Mo₂C (space group Pbcn), silver dopant on a carbon site (Ag_C) / r2SCAN meta-GGA (remark: not checked against measurements) / Ag impurity formation energy, referenced to bulk Ag and diamond: 7.40 eV
VN (space group P6̄m2), chlorine trapped by the nitrogen vacancy, Cl coordinated by 6 V and 8 N, vacancy formation energy included, Cl referenced to Cl₂ gas and removed N to elemental N / r2SCAN+rVV10 on rescaled r2SCAN geometries (remark: not checked against measurements) / heat of solution without zero-point correction: 4.19 eV / solution energy including r2SCAN zero-point energy: 4.26 eV
ZrB₂ (space group P6/mmm), interstitial fluorine atom (Fᵢ), most favorable position, F surrounded by 3 Zr and 8 B atoms, supplied by HF decomposition with H₂ evolution / RPBE on rescaled r2SCAN geometries (remark: not checked against measurements) / heat of solution without zero-point correction: 5.95 eV / solution energy including r2SCAN zero-point energy: 5.93 eV
Ta (space group Im-3m), Li on Ta's site / optB86b-vdW on r2SCAN geometries (remark: not checked against measurements) / heat of solution of Li from bulk lithium: 1.66 eV
single Ca atom inserted into the a-Si:H network at 10 at.% H, charge state +2, EF at midgap, averaged over the lowest-energy site of each cell / HSE06 on r2SCAN geometries (remark: not checked against measurements; a learned potential made the glass; the glass settled further in some cells) / solution energy with a gas-phase Ca atom as reference: -2.98 eV
Rh interstitial in a-Ta₂O₅, total cell charge 0, mean over cells of the lowest-energy site / r2SCAN meta-GGA (remark: not checked against measurements; a learned potential made the glass) / insertion energy relative to bulk Rh: 2.32 eV / solution energy with a gas-phase Rh atom as reference: -3.09 eV
isolated Ni atom dissolved in low-density a-SiO₂, charge state +2, EF at midgap, averaged over the lowest-energy site of each cell / DD-PBE0 on r2SCAN geometries (remark: not checked against measurements; the glass is a bond-switching model) / solution energy with a gas-phase Ni atom as reference: -1.39 eV
MoN (space group Pnma), Ga on N's site, rich limits set by the pure elements or spontaneous vacancies, ignoring other compounds / RPBE on r2SCAN geometries (remark: not checked against measurements; the perfect host can distort, which makes this less sure) / heat of solution of bulk gallium at the Mo-rich limit: 4.26 eV / heat of solution of bulk gallium at the N-rich limit: 4.70 eV
Al₃Ti (space group I4/mmm), iodine trapped by the aluminum vacancy, symmetry-distinct Al site of lowest energy, 4 I–Ti and 8 I–Al contacts, vacancy creation included, I2 gas and elemental Al as reservoirs / PBEsol on rescaled r2SCAN geometries (remark: not checked against measurements) / heat of solution without zero-point correction: 1.61 eV / solution energy including r2SCAN zero-point energy: 1.63 eV
TiSi₂ (space group Cmcm), iron dopant on a titanium site (Fe_Ti), Δμi ≤ 0 and vacancy E_f ≥ 0 as the only bounds on the rich limits, no limits from other compounds / r2SCAN meta-GGA (remark: not checked against measurements) / heat of solution of bulk iron at the Ti-rich limit: 2.55 eV / heat of solution of bulk iron at the Si-rich limit: 1.14 eV
HfC (space group Fm-3m), interstitial Cl, most stable site, Cl takes a site of C and pushes that atom out, Cl next to 6 Hf and 2 C, host C displaced off the lattice sites, Cl taken from Cl2 gas / r2SCAN meta-GGA (remark: not checked against measurements) / heat of solution without zero-point correction: 4.18 eV / E_sol (with ZPE): 4.23 eV
NiSi2 (space group Fm-3m), Mn on Si's site, rich limits set by the pure elements or spontaneous vacancies, ignoring other compounds / optB86b-vdW on r2SCAN geometries (remark: not checked against measurements) / heat of solution of bulk manganese at the Ni-rich limit: -0.53 eV / heat of solution of bulk manganese at the Si-rich limit: -0.04 eV
non-crystalline ZrSiO₄, one N2 molecule, most favorable site in one cell, center to nearest glass atom 2.25 Å before insertion, shortest contact after insertion 2.49 Å for N–O / r2SCAN on r2SCAN+rVV10 geometries (remark: not checked against measurements; a learned potential made the glass) / solution energy E_sol (gas-phase reference, negative = bound): 0.59 eV
Rh interstitial in a-SrTiO₃, charge state -1, EF at midgap, averaged over the lowest-energy site of each cell / r2SCAN+rVV10 on r2SCAN geometries (remark: not checked against measurements; a learned potential made the glass) / insertion energy relative to bulk Rh: 3.13 eV / solution energy with a gas-phase Rh atom as reference: -2.66 eV
W2C (space group P-31m), Pt on W's site / PBEsol on r2SCAN geometries (remark: not checked against measurements) / Pt impurity formation energy, referenced to bulk Pt and bulk W: 1.46 eV
WN (space group Pm3̄m), carbon trapped by the tungsten vacancy, C with 5 W neighbors, incl. vacancy formation, μ_C from diamond, μ_W from pure W / r2SCAN meta-GGA (remark: not checked against measurements) / heat of solution without zero-point correction: 3.19 eV
Ta₄N₅ (space group I4/m), iridium dopant on a nitrogen site (Ir_N), energetically preferred site among the inequivalent ones / RPBE on r2SCAN geometries (remark: not checked against measurements) / solution energy of Ir relative to bulk Ir and N₂: 3.58 eV
Pt interstitial in a-Si₃N₄, charge state -1, EF at midgap, averaged over the lowest-energy site of each cell / PBEsol on r2SCAN geometries (remark: not checked against measurements; a learned potential made the glass; the guest binds to a flaw of the glass in some cells; charge or spin leaves the guest in some cells; the glass settled further in some cells) / insertion energy relative to bulk Pt: 1.99 eV / solution energy with a gas-phase Pt atom as reference: -4.42 eV
an extra Ru atom in amorphous TiSi2O6, charge +3, Fermi level at mid-gap, mean over cells' lowest sites / DD-PBE0 on r2SCAN geometries (remark: not checked against measurements; a learned potential made the glass) / solution energy with a gas-phase Ru atom as reference: -2.85 eV
RuSi (space group Pm3̄m), rhenium dopant on a ruthenium site (Re_Ru), Δμi ≤ 0 and vacancy E_f ≥ 0 as the only bounds on the rich limits, no limits from other compounds / RPBE on r2SCAN geometries (remark: not checked against measurements) / heat of solution of bulk rhenium at the Ru-rich limit: -0.03 eV / heat of solution of bulk rhenium at the Si-rich limit: -0.50 eV
HfN (space group Fm-3m), interstitial Ir / optB86b-vdW on r2SCAN geometries (remark: not checked against measurements; it pushes an atom of N off its site) / heat of solution of Ir from bulk iridium: 9.06 eV
Mo₃Si (space group Pm3̄n), interstitial aluminum atom (Alᵢ) / RPBE on r2SCAN geometries (remark: not checked against measurements; it pushes an atom of Si off its site) / heat of solution of Al from bulk aluminum: 5.53 eV
IrO₂ (space group P4₂/mnm), indium dopant on an oxygen site (In_O) / r2SCAN meta-GGA (remark: not checked against measurements) / solution energy of In relative to bulk In and O₂: 5.87 eV
Au (space group Fm-3m), interstitial N, most stable site, N next to 4 Au, N taken from N2 gas / PBEsol on rescaled r2SCAN geometries (remark: the same calculation in r2SCAN missed its lab check on heats of solution) / heat of solution without zero-point correction: 3.64 eV / solution energy including r2SCAN zero-point energy: 3.65 eV
TiSi (space group Pnma), lithium dopant on a titanium site (Li_Ti) / PBEsol on r2SCAN geometries (remark: not checked against measurements) / Li impurity formation energy, referenced to bulk Li and bulk Ti: 2.13 eV
Co (space group Fm3̄m), P–vacancy complex, FM, P with 12 Co neighbors, vacancy formation energy included, P chemical potential from PH₃/H₂ / RPBE (remark: not checked against measurements) / heat of solution without zero-point correction: -0.30 eV / E_sol (with ZPE): -0.50 eV
ZrSi2 (space group Cmcm), Sn on Zr's site, rich limits set by the pure elements or spontaneous vacancies, ignoring other compounds / PBEsol on r2SCAN geometries (remark: not checked against measurements) / heat of solution of bulk tin at the Zr-rich limit: 5.11 eV / heat of solution of bulk tin at the Si-rich limit: 2.83 eV
extra gallium atom in compacted amorphous SiO₂, charge state +2, EF at midgap, averaged over the lowest-energy site of each cell / DD-PBE0 on r2SCAN geometries (remark: not checked against measurements; the glass is a bond-switching model) / solution energy with a gas-phase Ga atom as reference: 0.04 eV
Ti₃SiC₂ (space group P6₃/mmc), interstitial vanadium atom / RPBE on r2SCAN geometries (remark: not checked against measurements) / heat of solution of V from bulk vanadium: 1.96 eV
AlTiN₂ (space group I4₁/amd), iron dopant on a nitrogen site (Fe_N), ordered phase of the alloy / RPBE on r2SCAN geometries (remark: not checked against measurements) / solution energy of Fe relative to bulk Fe and N₂: 7.11 eV
interstitial In atom in amorphous hydrogenated silicon carbonitride, a-SiCN:H, containing 21 at.% H, charge state +1, EF at midgap, averaged over the lowest-energy site of each cell / r2SCAN+rVV10 on r2SCAN geometries (remark: not checked against measurements; the glass is a bond-switching model; the guest binds to a flaw of the glass in some cells; the glass settled further in some cells) / insertion energy relative to bulk In: 0.97 eV / solution energy with a gas-phase In atom as reference: -1.67 eV
MoC (space group P-6m2), Ag on Mo's site / PBEsol on r2SCAN geometries (remark: not checked against measurements) / Ag impurity formation energy, referenced to bulk Ag and bulk Mo: 5.08 eV